First-principles data

Crystal, Symmetry, Functional, Energy of formation [eV per atom]
Ti8N5, P-4m2, DFT-r2SCAN, -1.58
YRh₂Si₂ (yttrium rhodium silicide), I4/mmm, DFT-r2SCAN, -1.19
Ca2LaAu3, Cmmm, DFT-r2SCAN, -0.84
Zr5NbC3, C2/m, DFT-r2SCAN, -0.64